| formula | symmetry | system | theory | remark | result |
|---|---|---|---|---|---|
| Sr2ScRuO6 | R-3 | neutral Li interstitial, 30-atom cell | hybrid DFT (HSE06) | not the ground state | computed gap between filled and empty levels 0.000 eV; net spin moment of the cell 8 μB; largest spin moment on one atom 1.750 μB |
| Y5SbBi4 | I4/m | - | MACE-MPA-0 (machine-learned potential) | without LO-TO splitting | highest zone-center phonon 144 cm⁻¹ |
| tetragonal Ta₂Sn | I4/mmm, #139 | - | DFT-PBEsol | - | formation energy -0.1 eV per atom |
| tetragonal ScBiSe | P4/nmm, #129 | neutral Bi-on-Se antisite (Bi_Se), 24 atoms/cell | DFT-PBEsol | - | density of states within about 0.4 eV of the Fermi level 0.438 states/eV per atom |
| TiNbNi2Si4 | P4mm | Ga substituting for Si (site 2 of 3), 1 in 16 | DFT (r2SCAN) | - | density of states within about 0.4 eV of the Fermi level 0.626 states/eV per atom |
| tetragonal silicon diselenide (SiSe₂) | P4̄m2, #115 | two-dimensional structure, number of layers: 1 | DFT (LDA) | - | electron effective mass 0.23 electron masses |
| tetragonal Ti₄Fe₅Ga | P4/mmm, #123 | - | PET-OMat-S (machine-learned potential) | - | shear modulus (Hill average) 95.41 GPa; Young's modulus (Hill average) 242.3 GPa; elastic constant C11 330.2 GPa; elastic constant C12 99.03 GPa; elastic constant C13 94.30 GPa; elastic constant C33 344.2 GPa |
| tetragonal MgBeSnPbP₄ | I4̄, #82 | - | mBEEF | - | hole mass (harmonic mean over directions) 0.254 m_e |